* α-In2Se3-type In2SeTe2 monolayer ordered Se-In-Te-In-Te upward, the polar form is the one with its fourfold metal below, in a form that is polar, but stacked as AbBaC, on the polar form's lattice: r2SCAN (remark: not checked against measurements; rough, as the gap is nearly or fully closed) energy relative to the polar form 1.41 meV per 5-atom cell